Simulation summary

* zirconium boride (P6/mmm, no. 191), hydrogen diffusing interstitially, over-barrier hopping only, direction not stated: r2SCAN + harmonic transition-state theory (remark: not checked against measurements) deuterium-to-hydrogen diffusivity ratio at 100 °C 0.67, deuterium-to-hydrogen diffusivity ratio at 400 °C 0.72, deuterium-to-hydrogen diffusivity ratio at 800 °C 0.72
* trinickel aluminide (Pm-3m, no. 221), hydrogen diffusing interstitially, excl. tunneling effects: r2SCAN + harmonic transition-state theory (remark: not checked against measurements; run without spin, though r2SCAN would give the crystal moments) deuterium-to-hydrogen diffusivity ratio at 100 °C 1.29, deuterium-to-hydrogen diffusivity ratio at 400 °C 0.93, deuterium-to-hydrogen diffusivity ratio at 800 °C 0.80
* ScAl (Pm-3m, no. 221), hydrogen diffusing interstitially, excl. tunneling effects: r2SCAN + harmonic transition-state theory (remark: not checked against measurements) deuterium-to-hydrogen diffusivity ratio at 100 °C 1.09, deuterium-to-hydrogen diffusivity ratio at 400 °C 0.86, deuterium-to-hydrogen diffusivity ratio at 800 °C 0.77